First-principles data

## ZnWO4 (P2/c), Sc substituting for Zn, 25% Sc
PBEsol results
remark: doubtful: the moment doesn't fit the electron count, so bands are partly filled on this k-mesh
cell spin magnetic moment: 0.771 μ_B
largest local spin magnetic moment μ_spin: 0.108 μ_B

## Ti4CP2N (P-3m1), (11-20) surface, 4.7 Å film
HSE06 results
remark: doubtful: it includes the strain energy of another functional's geometry
surface energy: 2.28 J/m2

## orthorhombic AgPd4 (Immm), (010) slab, 7.8-Å-thick slab
HSE06 results
remark: doubtful: it includes the strain energy of another functional's geometry
surface energy: 1.36 J/m2

## tetragonal Ag2Zr (I4/mmm), (100) slab, 7.0-Å-thick slab
r2SCAN+SOC results
surface energy: 1.72 J/m2

## orthorhombic BaCu2HfSe4 (I222), (010) slab, 11.5-Å-thick slab
PBEsol results
ionization potential (IP): 5.55 eV

## W4Ge3Si5 (Amm2), As substituting for Si (next to 3 Ge, 2 Si and 5 W), 1 in 15
r2SCAN results
unit-cell parameter a: 9.228 Å
lattice parameter b: 4.617 Å
unit-cell parameter c: 7.964 Å
average nearest-neighbor distance at the 10-coordinate dopant site: 2.680 Å
relative change in volume per atom: 0.694 %

## SrSO3 (P21/m)
rVV10 results
calculated minimum vertical band gap: 4.479 eV

## hexagonal CN5Nb6 (P-6m2), Sn_Nb center (site 1 of 3), 1-in-24 replacement
r2SCAN+SOC results
DOS within ~0.4 eV of E_F: 0.307 states/eV per atom

## Ba2PdPH (P21/m), (010) surface, 6.6 Å film
HSE06 results
film thickness t from the outermost nuclear positions: 4.735 Å
minimum atomic pair distance r_min: 1.666 Å

## tetragonal GeV7 (I4/mmm), Vac_Ge^{×} center, Ge-rich case, periodic cell with 32 atoms
LDA results
remark: doubtful: it includes the strain energy of another functional's geometry
energy of formation: 4.29 eV

## tetragonal Ba2Bi2Sn (P4/mbm), V_Ba^{×} center, 30 atoms/cell
r2SCAN+SOC results
DOS within ~0.4 eV of E_F: 0.432 states/eV per atom

## monoclinic Nb8NiPt3 (C2/m)
MACE-MPA-0 (machine-learned potential) results
mean atomic volume: 16.8 A^3/atom

## Sc2InN (Cmcm), (001) surface, 11.2 Å film
PBEsol results
DOS within ~0.2 eV of E_F: 0.594 states/eV per atom

## tetragonal nickel aluminum oxide (I4_1/amd), Cr_Al center, 1-in-8 replacement
r2SCAN results
DOS within ~0.4 eV of E_F: 0.289 states/eV per atom
spin polarization near the Fermi level: -99.99 %
cell spin magnetic moment: 11 μ_B
largest local spin magnetic moment μ_spin: 2.880 μ_B

## cubic RhTa3 (Pm-3n), V_Rh^{×} center, 32 atoms/cell
r2SCAN results
average outward movement of the atoms coordinating the defect site: -0.003 Å
maximum atomic displacement in the host lattice: 0.011 Å

## tetragonal ordered Cs1.5K0.5S (P-4m2), V_Cs^{×} center (site 1 of 3), 24 atoms/cell
DD-r2SCANH results
cell spin magnetic moment: 1 μ_B
largest local spin magnetic moment μ_spin: 0.218 μ_B